gas-phase dissociation Ir(MeCp)(C2H4)2⁺ → Ir(MeCp)(C2H4)⁺ + C2H4 | ωB97M-V//ωB97X-D3(BJ) (remark: not checked against measurements) | energy change on dissociation at 0 K: 1.90 eV
gas-phase dissociation CoCp(CO)⁻ → Co(CO)⁻ + Cp | ωB97M-V//ωB97X-D3(BJ) (remark: not checked against measurements; spin-contaminated) | energy change on dissociation at 0 K: 4.03 eV
the gas-phase dissociation ZrH3Cl⁻ → ZrH2Cl + H⁻ | ωB97M-V//ωB97X-D3(BJ) (remark: not checked against measurements; a structure keeps a stray imaginary mode) | energy change on dissociation at 0 K: 3.48 eV
SeF⁻ + F dissociation channel of isolated SeF$_{2}$⁻ | ωB97M-V//ωB97X-D3(BJ) (remark: not checked against measurements) | energy change on dissociation at 0 K: 3.42 eV
the gas-phase dissociation iPr-amd⁻ → (CH3)2CHNCNCH(CH3)2 + CH3⁻, parent molecule: the neutral radical of the N,N'-diisopropylacetamidinato ligand | ωB97M-V//ωB97X-D3(BJ) (remark: not checked against measurements) | energy change on dissociation at 0 K: 2.93 eV
LaI(OH)⁻ + I dissociation channel of isolated LaI$_{2}$(OH)⁻ | ωB97M-V//ωB97X-D3(BJ) (remark: not checked against measurements) | energy change on dissociation at 0 K: 4.13 eV
gas-phase dissociation Ti(NH2)2(NMe2)2⁻ → Ti(NH2)(NMe2)2⁻ + NH2 | ωB97M-V//ωB97X-D3(BJ) (remark: not checked against measurements; a ground state's spin is unsure) | energy change on dissociation at 0 K: 4.12 eV
gas-phase dissociation SeCl4⁺ (in loosely held pieces) → SeCl3 + Cl⁺ | ωB97M-V//ωB97X-D3(BJ) (remark: not checked against measurements) | energy change on dissociation at 0 K: 5.19 eV
dissociation of gas-phase SbFCl⁺ into SbCl⁺ and F | ωB97M-V//ωB97X-D3(BJ) (remark: not checked against measurements) | energy change on dissociation at 0 K: 4.24 eV
reaction Re(OH)⁺(g) → Re⁺(g) + OH(g) | ωB97M-V//ωB97X-D3(BJ) (remark: not checked against measurements; unsure, as CCSD(T) disagrees; includes a large, rough spin-orbit shift) | energy change on dissociation at 0 K: 3.57 eV
anion dissociation (SbH$_{2}$(NCO)⁻ → SbH(NCO) + H⁻, gas phase) | ωB97M-V//ωB97X-D3(BJ) (remark: not checked against measurements) | energy change on dissociation at 0 K: 2.77 eV
the gas-phase dissociation Hf(OMe)4(OH2)⁻ → Hf(OMe)4⁻ + H2O | ωB97M-V//ωB97X-D3(BJ) (remark: not checked against measurements; more diffuse functions might bind the anion more; the ion is at best metastable) | energy change on dissociation at 0 K: 1.03 eV
the gas-phase dissociation MoMe(CO)⁺ → MoMe + CO⁺ | ωB97M-V//ωB97X-D3(BJ) (remark: not checked against measurements) | energy change on dissociation at 0 K: 8.34 eV
gas-phase release of a singly charged chlorine cation from WCl$_{2}$(NH$_{2}$)⁺ to form WCl(NH$_{2}$) | ωB97M-V//ωB97X-D3(BJ) (remark: not checked against measurements; a ground state's spin is unsure) | energy change on dissociation at 0 K: 9.93 eV
gas-phase dissociation MoCpH(CO)⁻ → MoCp(CO)⁻ + H | ωB97M-V//ωB97X-D3(BJ) (remark: not checked against measurements; a ground state's spin is unsure) | energy change on dissociation at 0 K: 3.26 eV
dissociation of gas-phase SbOF$_{2}$⁺ into SbOF⁺ and F | ωB97M-V//ωB97X-D3(BJ) (remark: not checked against measurements; a ground state's spin is unsure) | energy change on dissociation at 0 K: 2.22 eV
gas-phase dissociation AlMe3(PH3)⁺ → AlMe2(PH3) + CH3⁺ | ωB97M-V//ωB97X-D3(BJ) (remark: not checked against measurements) | energy change on dissociation at 0 K: 5.21 eV
gas-phase dissociation Ge(vinyl)2⁻ → Ge(vinyl) + C2H3⁻ | ωB97M-V//ωB97X-D3(BJ) (remark: not checked against measurements) | energy change on dissociation at 0 K: 3.44 eV
dissociation of gas-phase GaClI⁺ into GaCl⁺ and I | ωB97M-V//ωB97X-D3(BJ) (remark: not checked against measurements) | energy change on dissociation at 0 K: 2.94 eV
gas-phase dissociation GaBr3(OMe2)⁻ (in loosely held pieces) → GaBr2(OMe2)⁻ (as loosely held pieces) + Br | ωB97M-V//ωB97X-D3(BJ) (remark: not checked against measurements) | energy change on dissociation at 0 K: 2.29 eV
gas-phase dissociation Al(CH2Ph)Cl2⁻ → AlCl2⁻ + CH2Ph | ωB97M-V//ωB97X-D3(BJ) (remark: not checked against measurements) | energy change on dissociation at 0 K: 1.61 eV
the gas-phase dissociation MgCl(SMe)⁺ → Mg(SMe) + Cl⁺ | ωB97M-V//ωB97X-D3(BJ) (remark: not checked against measurements) | energy change on dissociation at 0 K: 9.02 eV
TaCl$_{4}$(AsH$_{3}$)⁻ + Cl dissociation channel of isolated TaCl$_{5}$(AsH$_{3}$)⁻ | ωB97M-V//ωB97X-D3(BJ) (remark: not checked against measurements) | energy change on dissociation at 0 K: 4.14 eV
the gas-phase dissociation AlH⁺ → Al + H⁺ | ωB97M-V//ωB97X-D3(BJ) (remark: not checked against measurements) | energy change on dissociation at 0 K: 8.37 eV